monoclinic HfO₂, copper substituting for hafnium (Cu(Hf)), charge 0, spin 1/2, about C1 symmetry, nucleus: Cu with 4 O at 1.81 to 1.89 Å, part of the defect, 3.06 Å from the atom with the most spin | r²SCAN on HSE06 geometries (remark: transition-metal guests' couplings missed their lab check; a lower, rearranged state exists) | isotropic ⁶³Cu HFCC: -2.76 MHz | ⁶³Cu anisotropic hyperfine constant b (A∥ = a + 2b): 2.25 MHz
anatase (TiO₂), copper substituting for titanium (Cu(Ti)), charge -1, spin 1, about D2d symmetry, nucleus: Cu with 6 O at 1.96 to 1.99 Å, part of the defect and with the most spin | PBEsol on HSE06 geometries (remark: transition-metal guests' couplings missed their lab check; much of the isotropic part may be the PAW potential's error; the orbital term is left out, and may be large) | isotropic ⁶³Cu HFCC: -167 MHz
wurtzite ZnO (space group P63mc), Cu on Zn's site next to interstitial H, charge +1, spin 1/2, about Cs symmetry, nucleus: Cu with 3 O at 1.84 to 1.90 Å and 1 H at 1.99 Å, part of the defect and with the most spin | r²SCAN on HSE06 geometries (remark: transition-metal guests' couplings missed their lab check; much of the isotropic part may be the PAW potential's error; the orbital term is left out, and may be large) | isotropic ⁶³Cu HFCC: -190 MHz